| crystal | symmetry | case | theory | remark | result |
|---|---|---|---|---|---|
| ordered Hf0.5Zr0.5O2 | Pc, no. 7 | Ga-on-Hf substitution complexed with a Ta-on-Hf substitution, polar orthorhombic phase, Hf and Zr in alternate (001) planes, charge -1, spin 1/2, about C1 symmetry, nucleus: Zr with 7 O at 2.03 to 2.29 Å, 3.44 Å from the atom with the most spin | PBEsol on HSE06 geometries | not checked against measurements | quadrupolar coupling constant of ⁹¹Zr -25.5 MHz |
| monoclinic zirconium dioxide | P21/c, no. 14 | Nb-on-Zr substitution complexed with an O interstitial, charge 0, spin 1/2, about C1 symmetry, nucleus: Zr with 8 O at 2.05 to 2.38 Å, 2.19 Å from the atom with the most spin | r2SCAN on HSE06 geometries | this charge is never the stable one | quadrupolar coupling constant of ⁹¹Zr 21.0 MHz; integrated spin magnetization in the atom's Voronoi volume -0.014 electrons |
| o-hafnia | Pca21, no. 29 | Zr-on-Hf substitution, charge -1, spin 1/2, about C1 symmetry, nucleus: Zr with 7 O at 2.10 to 2.29 Å, part of the defect and with the most spin | DD-PBE0 on HSE06 geometries | not checked against measurements; the electron may be partly the host's own | quadrupolar coupling constant of ⁹¹Zr 33.4 MHz |